First-principles data

DFT (PBEsol) run on half-Heusler NiZnSb finished: electronic density of states near the Fermi level (within about 0.2 eV) = 0.371 states/eV per atom, average electron speed at the Fermi level = 8.585 10⁵ m/s
DFT (PBEsol) run on CdBe4Au3 [R3, No. 146] finished: electronic density of states near the Fermi level (within about 0.2 eV) = 0.181 states/eV per atom
r2SCAN meta-GGA run on CoAg2Cu2 [R3m, No. 160] finished: electronic density of states near the Fermi level (within about 0.2 eV) = 0.447 states/eV per atom, spin polarization P close to the Fermi level = -39.47 %, largest single-site spin moment (m_max) = 2.048 μB
DFT (PBE) run on RuFe5Pt2 [Cmmm], +1.5% shear strain between [100] and [010] finished: electronic density of states near the Fermi level (within about 0.2 eV) = 1.357 states/eV per atom, spin polarization P close to the Fermi level = -4.56 %, largest single-site spin moment (m_max) = 2.708 μB, strain energy Es = 1.033 meV per atom, τ = 1.664 GPa
DFT (PBEsol) run on V2W3C2N3 [Pm, No. 6], biaxially strained by +3% in the (001) plane, cell otherwise fixed finished: electronic density of states near the Fermi level (within about 0.2 eV) = 0.226 states/eV per atom
DFT (PBE) run on KMo2AgC2 [P-6m2], -1.5% uniaxial strain along [0001] finished: electronic density of states near the Fermi level (within about 0.2 eV) = 0.607 states/eV per atom, strain energy Es = 2.180 meV per atom, axial stress under uniaxial loading (tensile positive) = -2.609 GPa
DFT (PBE) run on CdIBr [P4/nmm, No. 129], using the PbIBr cell parameters (remark: doubtful) finished: electronic density of states near the Fermi level (within about 0.2 eV) = 0.173 states/eV per atom
PBE+D3(BJ) run on BiVSe4 [Cm, No. 8], 2 GPa finished: electronic density of states near the Fermi level (within about 0.2 eV) = 0.530 states/eV per atom, spin polarization P close to the Fermi level = 8.08 %, largest single-site spin moment (m_max) = 0.291 μB